Calculated properties

According to hybrid DFT (HSE06), amorphous gallium tin oxide with Ga:Sn = 1:1 (remark: a learned potential made the glass; not checked against measurements) has a VBM projected onto Ga, as a share of the total of 3 %, a VBM projected onto Sn, as a share of the total of 2 % and a VBM projected onto O, as a share of the total of 96 %.

At the PBEsol on r2SCAN geometries level, a substitutional scandium atom (Sc_Nb) in Nb in Im-3m, No. 229 (remark: not checked against measurements) shows an E_sol(Sc) vs. bulk Sc of 0.61 eV.

According to hybrid DFT (HSE06), interstitial O near the interface of amorphous Al2O3 on amorphous InGaZn4O7 (6.4 Å into the amorphous InGaZn4O7 from interface 2, bonded to 3 In at charge 0, bonded to 3 In at charge -2) (remark: one site in one model; shallow levels aren't counted; includes a wider rearrangement of the stack; the defect moves or rebonds away from this site; its depth differs with its charge) has a stable charge state at the VBM of amorphous InGaZn4O7 of 0.00 e and a stable charge state with the Fermi level at the conduction band minimum of a-InGaZn4O7 of -2 e.

At the rev-vdW-DF2 level, Ge_Cu at the θ-CuAl2(001) (Al-terminated)/bilayer-graphene coincidence interface (one solute atom per 1.08 nm², matched at 3:20 surface cells, rotated by 15°, graphene strained by 3.5% and -0.4%) (remark: the same calculation in r2SCAN missed its lab check; an idealized interface, with no sites tried inside the graphene) shows a Rice-Wang change in work of separation per solute atom, solute on the CuAl2 fracture surface (negative if embrittling) of 0.01 eV.

According to LAK on r2SCAN geometries, InGaZnO4 (space group R3m) with 6.25% W substitution on the Zn sublattice (7.7×10²⁰ cm⁻³) (Ga and Zn on distinct layers, neutral supercell dopants, host r2SCAN lattice constants, 3m site symmetry, SOC neglected) (remark: not checked against measurements) has a height of the Fermi level above the conduction band bottom of 1.372 eV.

At the PBEsol on HSE06 geometries level, a fluorine–phosphorus defect pair (F_C–P_C) in 4H-CSi in P6_3mc, No. 186 (4H polytype, charge +1, spin 1/2, on the quasi-cubic site of C and the quasi-cubic site of C, about C1 symmetry, nucleus: C with 4 Si at 1.88 to 1.89 Å, 4.95 Å from the atom with the most spin) shows a ¹³C Fermi contact term a of 26.5 MHz, a dipolar ¹³C hyperfine coupling constant T (A∥ = a_iso + 2T) of 4.03 MHz and a net spin within the atom's Voronoi cell of 0.037 electrons.

At the hybrid DFT (HSE06) level, an O vacancy in amorphous In-Ga-Zn oxide (In:Ga:Zn = 4:1:1) (174-atom sample no. 3) (remark: a learned potential made the glass; not checked against measurements; the RPA puts such levels lower in energy) shows an EC − ε(+2/0) with each charge state at its lowest-energy site of -0.36 eV.

At the rev-vdW-DF2 level, a vertically stacked bilayer of ZrSSe over GaSe (ZrSSe ordered S-Zr-Se from below) in AbbA BaC stacking (site letters run upward, cations lowercase and anions uppercase, layers constrained to equal in-plane lattice constants) (remark: not checked against measurements) shows an E_VBM − E_vac (top side) of -6.052 eV and an EC − E_vac,top of -5.365 eV.

At the RPBE//r2SCAN+rVV10 level, the reaction In(OH)* + 2 F* → In vacancy + InF2(OH)(g) at a top In atom (originally bonded to 6 F) on (01-12) facet of InF3 (A = 1.17 nm² per surface cell) (remark: not checked against measurements) shows an energy to desorb the etch product of 3.28 eV.

According to LAK on r2SCAN geometries, an O atom (bonded to 1 In and 3 Zn; to 4 Zn without the defect; 2.13 Å from the defect) at interstitial H (charge -1; as H on metal; nearest metals Zn at 1.5 Å, Zn at 1.8 Å, Zn at 1.9 Å, Zn at 2.9 Å and Zn at 3.4 Å) in amorphous indium gallium zinc oxide with an atomic ratio of In:Ga:Zn = 2:1:3 (remark: such values missed their lab check; a learned potential made the glass; usually not the lowest form at this charge; includes a lasting rearrangement of the glass) has a ¹⁷O quadrupole coupling constant (C_Q) of 2.11 MHz.

At the HSE06 band edges on the r2SCAN+rVV10 line-up level, a shorted capacitor of wurtzite Al0.86B0.14N (0001) between W-ended WN(0001) electrodes (8 cation planes thick, ordered alloy with zigzag chains of the rarer cation, NiAs-type WN strained to fit the film, single domain) (remark: this method missed its lab check; the electrode is strained by up to 5.5%; an interface reacted) shows a φBn at the interface where P points from the electrode into the film of 2.35 eV, a Φn (P pointing toward the interface) of 2.63 eV, a p-type Schottky barrier with polarisation pointing away from the interface of 3.54 eV and a φBp at the interface where P points from the film into the electrode of 3.25 eV.

According to LAK on r2SCAN geometries, an O atom (bonded to 3 In and 1 Zn; 2.79 Å from the defect) at an O vacancy with one H 3.4 Å away (charge -1; as H on metal; the missing O was bonded to 1 In, 1 Ga and 2 Zn; the metals nearest to the vacant site are In at 1.4 Å, In at 2.1 Å, In at 2.1 Å, Zn at 3.0 Å and Ga at 3.4 Å) in amorphous In-Ga-Zn oxide (In:Ga:Zn = 4:2:3) (remark: such values missed their lab check; a learned potential made the glass; metals trap two of the electrons, and in HSE06 such forms are almost never as stable as charge +1) has a ¹⁷O quadrupole coupling constant (C_Q) of 3.55 MHz.

At the TASK level, near-interface N_As in an Al2O3/In0.5Ga0.5As(001) stack with an As-terminated In0.5Ga0.5As surface (3.8 Å inside the In0.5Ga0.5As from interface 1, where its top As-terminated (001) surface meets Al2O3) (remark: one site in one model; shallow levels aren't counted) shows a stable charge state across the In0.5Ga0.5As band gap of 0.00 e.

According to ωB97X-D3(BJ), the post-reaction complex of the gas-phase protolysis AlHCl2 + H2 → AlH2Cl + HCl (singlet state) has a hydrogen–chlorine distance for the bond that the reaction forms of 1.29 angstrom and a hydrogen-chlorine bond order from Mayer analysis for the bond that the reaction forms of 0.93.

According to DD-r2SCAN, a scandium substitutional on tin (Sc_Sn) in tetragonal rutile O2Sn (μ_tot(q = +1) = 2 μB, μ_tot(q = 0) = 1 μB) (remark: such values missed their lab check) has a vertical transition energy for radiative electron capture, initial charge state +1 of 1.62 eV and a vertical absorption energy for exciting a valence band electron to the defect at charge +1 of 2.37 eV.

According to RPBE ΔSCF on r2SCAN+rVV10 geometries, a C atom (bonded to 3 H and C; one of 2 alike) of intact adsorbed iPrOH on clean (110) surface of tungsten (surface concentration Γ = 0.88 nm⁻²) (remark: not checked against measurements; the hole is probably overscreened in this small cell) has a core-level C 1s binding-energy shift (relative to C bonded to 3 H and C in gaseous iPrOH, a mean over 2 such atoms, after adding the adsorbate-free surface's work function) of -0.50 eV.

At the BEEF-vdW on rev-vdW-DF2 geometries level, an ordered monolayer of the amine C8H19N (R-NH2 → RNH2*, R = octyl) on Ta-terminated (0001) face of θ-TaN (3.84 molecules per square nanometre, with 2 in the computational cell) (remark: this kind of calculation missed its lab check; such changes were mostly too negative) shows a work function change upon coating of -2.53 eV.

At the r2SCAN+rVV10 level, C on S's site in Ge4SeS3 in P-1 (an ordered alloy, on the 2i site with 3 Ge neighbours at a mean 2.43 Å) shows a number of unpaired spins in charge state 0 of 0.0, a number of unpaired spins in charge state -1 of 1, a number of unpaired spins in charge state -2 of 0.0 and an on-site magnetic moment of C in the -1 charge state, integrated over the PAW sphere of 0.06 Bohr magnetons.

According to rev-vdW-DF2, subsurface interstitial N under the Si/Ti-terminated C54-TiSi2(131) surface (axes a < b < c, the most weakly bound atom of an adsorbed layer of 9.5 N atoms/nm² (7 per cell), with the others left on the surface, most stable site 2.15 to 4.3 Å deep) (remark: the layer reconstructs the surface, and other reconstructions may be lower) has a N z-coordinate relative to the top atoms of the clean slab (positive towards vacuum) of -2.72 angstrom, a nearest N–Si separation of 1.74 angstrom, a nearest N–Ti separation of 1.98 angstrom, a r(N···N) to the closest other N in the layer of 2.95 angstrom and a Bader charge of the nitrogen atom of -2.08 e.

According to rev-vdW-DF2, CH3 on Co/Si-terminated CoSi(100) at a CH3 precoverage of 6.8 per nm² (lateral cell area: 1.17 nm²) (remark: the layer rearranges into a higher form than its reference, and a lower one may exist) has a closest C(ads)–Si(surf) contact of 1.95 angstrom, a closest C(ads)–Co(surf) contact of 2.23 angstrom, a closest H(ads)–Co(surf) contact of 1.77 angstrom and a max. C-H bond length (adsorbate) of 1.15 angstrom.

At the ωB97M-V/SMD//B3LYP-D4 with 12 explicit outer waters and a learned potential's vibrations level, the aqueous conversion of [La(C6H5O7)(OH)(H2O)5]⁻ (dodecahedral, singlet, ligand bound by 2 carboxyl O, protonated at alcohol O) to [La(C6H5O7)(OH)(H2O)5]⁻ (square antiprismatic, singlet, ligand bound by 2 carboxyl O, protonated at alcohol O) (ligand, in any protonation state: citrate) (remark: not checked against measurements; unsure by about 10 kJ/mol) shows a Gibbs energy change under standard-state conditions at 25 °C of 3.0 kJ mol⁻¹.

At the LAK on r2SCAN geometries level, an O atom (bonded to 2 In and 2 Ga at 1.93 to 2.25 Å) in amorphous In-Ga oxide (In:Ga = 1:2) (defect-free, quenched sample 4) (remark: such values missed their lab check; a learned potential made the glass) shows a ¹⁷O quadrupole coupling constant (C_Q) of -3.38 MHz.

At the HSE06+rVV10 on r2SCAN+rVV10 geometries level, Pt adatom on freestanding pristine 1H-WSe2 monolayer, biaxially stretched by 4% (remark: not checked against measurements; the top is a crossing of two electronic states; a trap on the path costs more to leave; assumes that the spin changes freely) shows an activation energy for penetration of the sheet from the site where it lands of 1.03 eV.

At the DFT (PBEsol) level, the band of the antisymmetric N-H stretch of weakly hydrogen-bonded NH2 bonded to Hf and Si (one mode per cell) at the reacting site before the step N-HfCl3* + N2H4 → N-HfCl2(NHNH2)* + HCl (earlier: HfCl4 binds at N-H and loses Cl as HCl) on β-Si3N4(0001) with NH2 and NH coverages of 6.0 and 6.0 nm⁻² (A_cell = 1.5 nm²) (remark: not checked against measurements) shows an out-of-plane IR intensity per cell of 14 km/mol.